First-principles data

- cubic ZnS (F-43m) with Al at 1.56% of the Zn positions and a dopant density of 4.0 × 10²⁰ /cm³, neutral dopants in a periodic supercell, undoped r2SCAN lattice parameters, without SOC: TASK on r2SCAN geometries (remark: not checked against measurements) ratio of doped to pristine band group velocity at the Fermi level, with supercell folding corrected for 1, Bloch spectral weight of the unfolded band at the Fermi level EF 98 %, aluminum admixture in the band at the Fermi energy 0.9 %, pre-doping band weight on the replaced atom at EF 0.7 %
- wurtzite CuI, 180° domain wall, (10-10) wall plane, zigzag IDB*, +3% biaxial strain in the c-plane: HSE06 on r2SCAN+rVV10 geometries (remark: not checked against measurements; the functionals may have ended in unlike forms of the wall) domain wall energy per unit area 91.4 mJ/m²
- a-In-Zn-O (cation ratio In:Zn = 5:1), O atom (bonded to 3 In and 1 Zn; 3.07 Å from the defect) at an O vacancy holding two H (charge +2; as one H on metal and a hydroxyl; the missing O was bonded to 2 In and 1 Zn; nearest metals Zn at 1.9 Å, In at 2.3 Å, In at 2.5 Å, Zn at 2.7 Å and In at 3.4 Å): LAK on r2SCAN geometries (remark: such values missed their lab check; a learned potential made the glass) ¹⁷O quadrupole coupling constant (C_Q) 3.47 MHz
- step CH3CH2I* → C2H5* + I* on hfac-precovered Ir(111) (1.9 hfac/nm²), 1.61 nm² cell, hfac: hexafluoroacetylacetonate: r2SCAN+rVV10//rev-vdW-DF2 (remark: not checked against measurements) energy of reaction with all species adsorbed separately -1.20 eV
- gas-phase dissociation NbCl4(OSiMe3) → NbCl4 + OSiMe3: r2SCAN-D4//ωB97X-D3(BJ) (remark: not checked against measurements) 0 K bond dissociation energy 4.07 eV
- monoclinic Ga2O3, As substitutional on Ga, charge +1, spin 1/2, on the Ga site with 4 O at a mean 1.84 Å, about Cs symmetry, nucleus: Ga with 4 O at 1.83 to 1.86 Å, 5.89 Å from the atom with the most spin: DD-PBE0 on HSE06 geometries (remark: this charge is never the stable one; the isotropic part lacks core polarization) A_iso(⁶⁹Ga) 21.7 MHz, b(⁶⁹Ga) (axial hf term, A∥ = a + 2b) 1.25 MHz
- (CH3)3CNH2* → CH3C(CH2)(CH3)NH2* + H* on Ru(0001) at a p-cymene precoverage of 0.6 nm⁻², 1.59 nm² cell, cymene: p-cymene: harmonic transition-state theory on optB88-vdW//rev-vdW-DF2 (remark: the same calculation in rev-vdW-DF2 missed its lab check on clean surfaces' barriers; any barrier to entering the layer is left out; may be too fast, as any rise to the separated fragments isn't counted) log10 of the unblocked reaction probability per gas-surface encounter at 300 °C (no blocking by the layer) 0.0
- diamond cubic Si [Fd-3m], Zn on Si's site next to interstitial Co, charge 0, spin 1/2, about Cs symmetry, nucleus: Si with 4 Si at 2.33 to 2.39 Å and 1 Co at 2.46 Å, 2.46 Å from the atom with the most spin: HSE06 (remark: the ground state is unsure; may be spin-contaminated; the isotropic part lacks core polarization) smallest-magnitude principal value of the ²⁹Si hyperfine tensor -16.6 MHz, intermediate-magnitude principal value of the ²⁹Si hyperfine tensor -24.1 MHz, largest-magnitude principal value of the ²⁹Si hyperfine tensor -24.7 MHz
- parallel bilayer MgBr2/SnSe2 with MgBr2 uppermost, stacking halfway between AbC AbC and AbC BcA (sites lettered from the bottom, anions in capitals), stacking listed bottom to top, anions in uppercase, layers strained to a common in-plane lattice constant: LDA (remark: not checked against measurements) relative stacking energy (AbC AbC taken as zero) 14.90 meV per unit cell, interlayer separation measured between the facing planes of atoms 3.221 angstrom, electrostatic potential step Δφ across the slab (vacuum above minus below) 142.2 mV
- amorphous Al2O3 on β-Ga2O3(-201), Ga atom (bonded to 3 O at 1.88 to 2.08 Å and 1 Ga at 2.61 Å; 1.5 Å from the defect's centre; 0.7 Å into the β-Ga2O3 from the interface) at an O vacancy (charge 0; 0.8 Å into the β-Ga2O3 from the interface) in a stack: PBEsol ΔSCF on HSE06 geometries (remark: atoms' shifts narrowly missed their lab check; one small model of the interface; the glass has partly ordered) Ga 2p core-level shift (CLS) relative to the mean line inside the defect-free β-Ga2O3 -0.55 eV, initial-state part of the Ga 2p shift (relative to the mean line inside the β-Ga2O3 without the defect) 0.14 eV, final-state (screening) part of the Ga 2p shift (relative to the mean line inside the β-Ga2O3 without the defect) -0.69 eV
- pristine (110) face of NiAl, ordered monolayer of the phosphonic acid C6H7O3P (R-PO(OH)2 → RPO3* + H2, R = phenyl), 3.46 × 10¹⁴ molecules/cm², 2 per cell: optB88-vdW on rev-vdW-DF2 geometries (remark: not checked against measurements; noisy by about 0.05 eV) work function Φ of the uncoated substrate 4.89 eV
- wurtzite AlN [P63mc], Mg substitutional on Al neighboring a Ge substitutional on Al, charge -1, spin 1/2, about C1 symmetry, nucleus: Mg with 4 N at 2.02 to 2.06 Å, part of the defect, 3.24 Å from the atom with the most spin: PBEsol on HSE06 geometries (remark: this charge is never the stable one) ²⁵Mg quadrupolar coupling constant CQ 2.69 MHz, site spin magnetisation (Voronoi-cell integration) 0.001 electrons